DFT results

r2SCAN meta-GGA predicts that tetragonal ZrGeAs (P4/nmm) has a formation energy of -0.81 eV per atom.

r2SCAN meta-GGA predicts that monoclinic Mg₂Pt₃Zn₄ (C2/m) has a formation energy of -0.57 eV per atom.

r2SCAN meta-GGA predicts that tetragonal PdPt₂Cu₅ (I4/mmm) has a formation energy of -0.14 eV per atom.

r2SCAN meta-GGA predicts that monoclinic PuFe₂Si₂ (C2/m) has a formation energy of -0.44 eV per atom.

r²SCAN+rVV10 gives rhombohedral Rb₃VO₃Se (R3c) a formation energy of -2.15 eV per atom.

r2SCAN meta-GGA gives Sr5La6Nb4O24 (C2/c) a formation energy of -3.40 eV per atom.

r2SCAN meta-GGA gives monoclinic K₃EuF₇ (Cm) a formation energy of -3.10 eV per atom.

r2SCAN meta-GGA gives tetragonal W₄Rh₅Zn (P4/mmm) a formation energy of -0.23 eV per atom.

r2SCAN meta-GGA predicts that tetragonal DyNi₂Ge₂ (I4/mmm) has a formation energy of -0.72 eV per atom.

r²SCAN+rVV10 gives monoclinic CsAlS₃ (Cc) a formation energy of -1.22 eV per atom.

r2SCAN meta-GGA gives tetragonal Sr₂ScIr₄Ge₃ (P4̄m2) a formation energy of -0.75 eV per atom.

r²SCAN+U+rVV10 gives triclinic C₄H₁₆Mo₄N₂O₁₄ (P1̄) a formation energy of -1.02 eV per atom.

r²SCAN+rVV10 gives orthorhombic K₂BeVSe₄ (Fddd) a formation energy of -1.11 eV per atom.

r2SCAN meta-GGA gives orthorhombic Ca₂IrCuGa (Imm2) a formation energy of -0.49 eV per atom.

r2SCAN meta-GGA predicts that orthorhombic HfTaMo₄ (Cmmm) has a formation energy of -0.14 eV per atom.

r2SCAN meta-GGA gives Ga4Sn (C2/m) a formation energy of 0.11 eV per atom.

r2SCAN meta-GGA predicts that monoclinic Ba₄IrAg (C2/c) has a formation energy of -0.18 eV per atom.

r²SCAN+U gives trigonal CuMnOsO₆ (P3̄1c) a formation energy of -1.26 eV per atom.

r2SCAN meta-GGA gives rhombohedral Y₂Ni₁₅Ir₂ (R3̄m) a formation energy of -0.19 eV per atom.

r²SCAN+U predicts that triclinic Li₃Mn₃Ti₂O₁₀ (P1̄) has a formation energy of -2.50 eV per atom.

r2SCAN meta-GGA gives orthorhombic Cr₂MnGa (Imm2) a formation energy of -0.07 eV per atom.

r²SCAN+U gives monoclinic Co₃(PO₄)₄ (P2₁/c) a formation energy of -1.71 eV per atom.

r2SCAN meta-GGA predicts that tetragonal NiPt₅Ag₂ (I4/mmm) has a formation energy of -0.04 eV per atom.

r²SCAN+rVV10 predicts that triclinic La₆CoI₁₀ (P1̄) has a formation energy of -1.47 eV per atom.